| Compound | Case | Functional | Result |
|---|---|---|---|
| MgAuSb | thin (110)-oriented layer, ≈11-Å-thick layer with the outermost Mg substituted by Zn, indices in the ordered crystal's lattice basis | HSE06 | density of states within about 0.2 eV of the Fermi energy 0.152 states/eV per atom |
| PbFCl-type NdSF(001) surface | thickness t = 20.4 Å | SevenNet-l3i5 (machine-learned potential) | surface formation energy 0.50 J/m² |